DFT (r2SCAN) predicts that the gadolinium gold aluminum silicide Gd$_{2}$AuAl$_{6}$Si$_{4}$ in #166 has a mean Bader effective charge Q$_{B}$ of Gd of 1.50 e, a mean Bader effective charge Q$_{B}$ of Au of -4.01 e, a mean Bader effective charge Q$_{B}$ of Al of 1.85 e and a mean Bader effective charge Q$_{B}$ of Si of -2.53 e.